1. Pt3Fe5 [Cmmm, No. 65], V_Fe⁰ (site 3 of 3), supercell of 32 atoms: r²SCAN+rVV10 density of states within about 0.4 eV of the Fermi level 0.665 states/eV per atom, spin polarisation near the Fermi level -59.81 %, net spin moment of the cell 63.1 μB, largest spin moment on one atom 3.251 μB
2. Sc2Al [P63/mmc], Zn substituting for Al, 1 in 12: PBEsol density of states within about 0.4 eV of the Fermi level 1.094 states/eV per atom
3. CaCs4F5 [I4/m, No. 87], V_Cs⁰, supercell of 30 atoms: HSE06 density of states within about 0.4 eV of the Fermi level 0.140 states/eV per atom
4. NbTi2CN2 [I4/mmm, No. 139]: r2SCAN density of states within about 0.4 eV of the Fermi level 0.371 states/eV per atom
5. Co2Ni2PdSi10 [Imm2]: vdW-DF-cx density of states within about 0.4 eV of the Fermi level 0.197 states/eV per atom
6. CrTa8 [I4/mmm, No. 139], V_Ta⁰ (8-fold site), supercell of 27 atoms: PBEsol density of states within about 0.4 eV of the Fermi level 1.212 states/eV per atom
7. AuPt3La4 [Pm-3m, No. 221], V_Au⁰, supercell of 32 atoms: PBEsol density of states within about 0.4 eV of the Fermi level 0.542 states/eV per atom
8. Pd3Ta2 [I4/mmm, No. 139], Nb_Ta, substituted fraction x = 1/10: r2SCAN density of states within about 0.4 eV of the Fermi level 0.659 states/eV per atom